Calculated properties

Rb₂In₂B₂P₄O₁₆(OH)₂ (P-1) by r²SCAN => electron density of states mass 0.61 m_e, effective density of conduction states at 300 K 1.2e+19 per cm³, distance to the next conduction band 1.16 eV, hole mass 8.0 m_e, hole density of states mass 8.5 m_e, effective density of valence states at 300 K 6.2e+20 per cm³
NaBa₃PdO₆ (R-3c) by r²SCAN => quadrupole coupling size (Ba) 67.6 MHz, highest NQR line (Ba) 36.8 MHz, field gradient Vzz (O) 11.3 ×10²¹ V/m², field gradient's asymmetry (O) 0.19, quadrupole coupling size (O) 7.01 MHz, highest NQR line (O) 2.09 MHz